DFT results

AgNiF₆ (R-3, no. 148); r2SCAN+U; square root of the per-axis mean-square displacement (MSD) of Ag at 0 K 0.036 Å; square root of the per-axis mean-square displacement (MSD) of Ni at 0 K 0.039 Å; square root of the per-axis mean-square displacement (MSD) of F at 0 K 0.065 Å
ZnMnGeO4 (Pnma); r2SCAN+U; square root of the per-axis mean-square displacement (MSD) of Zn at 0 K 0.044 Å; square root of the per-axis mean-square displacement (MSD) of Mn at 0 K 0.044 Å; square root of the per-axis mean-square displacement (MSD) of Ge at 0 K 0.036 Å; square root of the per-axis mean-square displacement (MSD) of O at 0 K 0.057 Å
SrScSi₄N₇ (P6₃mc, no. 186); r2SCAN; square root of the per-axis mean-square displacement (MSD) of Sr at 0 K 0.041 Å; square root of the per-axis mean-square displacement (MSD) of Sc at 0 K 0.039 Å; square root of the per-axis mean-square displacement (MSD) of Si at 0 K 0.039 Å; square root of the per-axis mean-square displacement (MSD) of N at 0 K 0.052 Å
Ca₄Ag₃F₁₂ (Im-3, no. 204); r2SCAN; square root of the per-axis mean-square displacement (MSD) of Ag at 0 K 0.052 Å; square root of the per-axis mean-square displacement (MSD) of Ca at 0 K 0.050 Å; square root of the per-axis mean-square displacement (MSD) of F at 0 K 0.076 Å
CoGaGe (P4/nmm, no. 129); r2SCAN; square root of the per-axis mean-square displacement (MSD) of Co at 0 K 0.041 Å; square root of the per-axis mean-square displacement (MSD) of Ga at 0 K 0.041 Å; square root of the per-axis mean-square displacement (MSD) of Ge at 0 K 0.038 Å
NdMn2O5 (Pbam); r2SCAN+U; square root of the per-axis mean-square displacement (MSD) of Nd at 0 K 0.030 Å; square root of the per-axis mean-square displacement (MSD) of Mn at 0 K 0.035 Å; square root of the per-axis mean-square displacement (MSD) of O at 0 K 0.052 Å
SrCaMgBi₂ (Cmc2₁, no. 36); r2SCAN+rVV10; square root of the per-axis mean-square displacement (MSD) of Sr at 0 K 0.050 Å; square root of the per-axis mean-square displacement (MSD) of Ca at 0 K 0.055 Å; square root of the per-axis mean-square displacement (MSD) of Mg at 0 K 0.062 Å; square root of the per-axis mean-square displacement (MSD) of Bi at 0 K 0.037 Å
TlTmSe₂ (R-3m, no. 166); r2SCAN+rVV10; square root of the per-axis mean-square displacement (MSD) of Tl at 0 K 0.045 Å; square root of the per-axis mean-square displacement (MSD) of Tm at 0 K 0.035 Å; square root of the per-axis mean-square displacement (MSD) of Se at 0 K 0.043 Å
BaMo(BO₃)₂ (P-1, no. 2); r2SCAN+U; square root of the per-axis mean-square displacement (MSD) of Ba at 0 K 0.040 Å; square root of the per-axis mean-square displacement (MSD) of Mo at 0 K 0.033 Å; square root of the per-axis mean-square displacement (MSD) of B at 0 K 0.053 Å; square root of the per-axis mean-square displacement (MSD) of O at 0 K 0.062 Å
Na₂Ni₃(PO₄)₂(OH)₂ (C2/m, no. 12); r2SCAN+U; square root of the per-axis mean-square displacement (MSD) of Na at 0 K 0.078 Å; square root of the per-axis mean-square displacement (MSD) of Ni at 0 K 0.040 Å; square root of the per-axis mean-square displacement (MSD) of H at 0 K 0.125 Å; square root of the per-axis mean-square displacement (MSD) of P at 0 K 0.040 Å; square root of the per-axis mean-square displacement (MSD) of O at 0 K 0.058 Å
Hf3Pd4Bi2Sb2 (I-42m); r2SCAN; square root of the per-axis mean-square displacement (MSD) of Hf at 0 K 0.031 Å; square root of the per-axis mean-square displacement (MSD) of Pd at 0 K 0.036 Å; square root of the per-axis mean-square displacement (MSD) of Bi at 0 K 0.031 Å; square root of the per-axis mean-square displacement (MSD) of Sb at 0 K 0.034 Å
LiTa₃O₈ (P2₁/c, no. 14); r2SCAN; square root of the per-axis mean-square displacement (MSD) of Li at 0 K 0.098 Å; square root of the per-axis mean-square displacement (MSD) of Ta at 0 K 0.028 Å; square root of the per-axis mean-square displacement (MSD) of O at 0 K 0.054 Å